Within a learned potential, Reuss's bound at 300 K, on a structure that the potential relaxed and DFT didn't, cubic Ru15IrSi16 in Fm-3m, no. 225 is found to have a MLIP-predicted bulk modulus (Reuss average) at 300 K of 266.5 GPa.